Computed values

We ran ωB97M-V//r²SCAN+rVV10 on the reaction O-[C3H9Si]* + AlEt3 → O-AlEt2* + [C3H9Si]Et (AlEt3 = triethylaluminium) at a full inhibitor layer of (dimethylamino)trimethylsilane (bound by SiMe3(NMe2) + H* → SiC3H9* + C2H7N; 2.8 per nm²) on amorphous SiO2 surface with an OH density of 4.1 nm⁻² (supercell area of 1.45 nm²) (remark: not checked against measurements; one patch of a glass that a learned potential made; the slab has a lower form) and found that its transition-state energy relative to the separated reactants is 1.04 eV, its activation energy from the adsorbed state is 1.84 eV, its adsorbed-product state energy with respect to the isolated reactants is -1.95 eV and its reaction energy between isolated reactants and isolated products is -1.36 eV.